First-principles data

gaseous Ni(CH3N(CH3)CH2C(CH3)O)(dmap), dmap: 1-dimethylamino-2-propoxide
functional: ωB97X-D3(BJ)
electric dipole magnitude: 7.06 D

gaseous CrH(O)2Cl
functional: ωB97X-D3(BJ)
remark: a species has a lower, rearranged form
electric dipole magnitude: 0.98 D

gaseous AuMe(thf), thf: tetrahydrofuran
functional: PBE0-D3(BJ)
dipole moment of the molecule, μ: 4.85 D
E_HOMO: -6.34 eV
theoretical E_gap (HOMO-LUMO): 5.95 eV
vibrational zero-point energy: 407.2 kJ mol⁻¹
absolute entropy at 298 K (standard state): 410 J/(mol K)
harmonic wavenumber of the most intense infrared absorption: 3039 cm⁻¹

gaseous BiMe2(NEt2)
functional: PBE0-D3(BJ)
dipole moment of the molecule, μ: 0.80 D
E_HOMO: -5.56 eV
theoretical E_gap (HOMO-LUMO): 5.19 eV
vibrational zero-point energy: 551.4 kJ mol⁻¹
absolute entropy at 298 K (standard state): 478 J/(mol K)
harmonic wavenumber of the most intense infrared absorption: 2992 cm⁻¹

gaseous MoO2(NMe2)2, name: bis(dimethylamido)dioxomolybdenum
functional: ωB97M-V without VV10//ωB97X-D3(BJ)
permanent dipole moment (PDM): 4.61 D

gaseous InEt3
functional: PBE0-D3(BJ)
dipole moment of the molecule, μ: 0.06 D
E_HOMO: -6.42 eV
theoretical E_gap (HOMO-LUMO): 5.51 eV
vibrational zero-point energy: 505.0 kJ mol⁻¹
absolute entropy at 298 K (standard state): 463 J/(mol K)
harmonic wavenumber of the most intense infrared absorption: 3023 cm⁻¹

gaseous [Li(NEtMe)]2
functional: PBE0-D3(BJ)
dipole moment of the molecule, μ: 0.00 D
E_HOMO: -4.99 eV
theoretical E_gap (HOMO-LUMO): 4.41 eV
vibrational zero-point energy: 578.7 kJ mol⁻¹
absolute entropy at 298 K (standard state): 472 J/(mol K)
harmonic wavenumber of the most intense infrared absorption: 2885 cm⁻¹

gaseous GeH2(PH3)
functional: PBE0-D3(BJ)
dipole moment of the molecule, μ: 3.38 D
E_HOMO: -6.22 eV
theoretical E_gap (HOMO-LUMO): 5.35 eV
vibrational zero-point energy: 105.9 kJ mol⁻¹
absolute entropy at 298 K (standard state): 299 J/(mol K)
harmonic wavenumber of the most intense infrared absorption: 1886 cm⁻¹

isolated neutral P–Kr atom pair, lowest electronic state found, positive if the Kr end is positive
functional: scalar-relativistic r2SCAN
dipole at 1.1 Å internuclear separation: 3.06 D
dipole at 1.2 Å internuclear separation: 3.17 D
dipole at 1.3 Å internuclear separation: 3.36 D
dipole at 1.4 Å internuclear separation: 3.54 D
dipole at 1.5 Å internuclear separation: 3.69 D
dipole at 1.6 Å internuclear separation: 3.79 D

gaseous [AlI3]2, name: aluminium triiodide dimer
functional: ωB97M-V without VV10//ωB97X-D3(BJ)
permanent dipole moment (PDM): 0.89 D

gaseous Se(OtBu)2
functional: PBE0-D3(BJ)
dipole moment of the molecule, μ: 0.58 D
E_HOMO: -6.10 eV
theoretical E_gap (HOMO-LUMO): 5.70 eV
vibrational zero-point energy: 661.0 kJ mol⁻¹
absolute entropy at 298 K (standard state): 491 J/(mol K)
harmonic wavenumber of the most intense infrared absorption: 3140 cm⁻¹

gaseous La(NH2)2, name: diamidolanthanum
functional: ωB97M-V without VV10//ωB97X-D3(BJ)
permanent dipole moment (PDM): 0.21 D